Simulation summary

[r2SCAN + spin-orbit coupling] BaCu2SnSeS3 [P1], hole carriers (remark: The undoped crystal's own electrons and holes change the coefficient by 10 μV/K or more up to 10¹⁸ per cm³ at 900 K, and the second set's often at heavier doping and lower temperature too. Those values hang on the gap, and on giving electrons and holes the same relaxation time. r2SCAN usually makes a gap too narrow. HSE06 gives these bands a gap of 1.97 eV): Seebeck coefficient at 300 K (doping 1e+18 per cm³) = 601 μV/K, Seebeck coefficient at 300 K (doping 1e+19 per cm³) = 405 μV/K, Seebeck coefficient at 300 K (doping 1e+20 per cm³) = 227 μV/K, Seebeck coefficient at 300 K (doping 1e+21 per cm³) = 94 μV/K
[DFT-r2SCAN] manganese gallium sulfide (MnGa2S4) [I-4]: highest mode slope = 8.7 cm-1/GPa, highest mode Gruneisen parameter = 1.09, least Gruneisen parameter of modes from 50 cm-1 = 0.0, bulk modulus = 44 GPa